Calculated properties

When tetragonal TiSi4C5 (I-4) (+3.6% biaxial strain in the (001) plane, other dimensions held) is calculated with revTPSS, the energy difference ΔE with respect to the unstrained lattice is 36.97 meV per atom and the ⟨σ∥⟩ (tension positive) is 14.51 GPa. We ran HSE06 on D019 Fe3Ga (P63/mmc) (+1.6% biaxial strain in the (10-10) plane) (remark: doubtful) and found that its energy difference ΔE with respect to the unstrained lattice is 4.613 meV per atom and its ⟨σ∥⟩ (tension positive) is 3.422 GPa. We ran rMS-RPBEl on cadmium telluride (CdTe) (+1% uniaxial strain along [111], other dimensions held) and found that its energy difference ΔE with respect to the unstrained lattice is 0.452 meV per atom and its uniaxial stress (tension positive) is 0.626 GPa. We ran MACE-MPA-0 (machine-learned potential) on triclinic ordered Al0.5In0.5GaS2Se (P1) (+2.4% uniaxial strain along [010], other dimensions held) and found that its energy difference ΔE with respect to the unstrained lattice is 2.291 meV per atom and its uniaxial stress (tension positive) is 1.195 GPa.